Compound	Symmetry	Functional	Remark	Highest Γ-point phonon frequency [1/cm]
Al$_{3}$As$_{2}$Sb	Imm2, no. 44	r2SCAN	without LO-TO splitting	355